The (101) face of YScSn in P4/nmm (7.7 Å film) was studied in r²SCAN+rVV10, where its N(E) within ~0.2 eV of E_F equals 1.461 states/eV per atom.

Co₂NiCu in I4̄m2 was studied in PBEsol, where its N(E) within ~0.2 eV of E_F equals 1.117 states/eV per atom, its mean Fermi velocity ⟨v_F⟩ equals 2.532 10⁵ m/s, its DOS spin polarization near E_F equals -70.55 %, its G_VRH equals 93.19 GPa, its Hill-averaged Young's modulus equals 244.6 GPa and its elastic tensor component C11 equals 281.9 GPa.

Within PBEsol, the (001) surface of rock-salt YSe in Fm-3m (8.5 Å film) is found to have a N(E) within ~0.2 eV of E_F of 0.395 states/eV per atom.

A slab cut parallel to the (112̄0) plane of ScVB₄ (about 8 Å thick) was studied in MS1, where its N(E) within ~0.2 eV of E_F equals 0.325 states/eV per atom.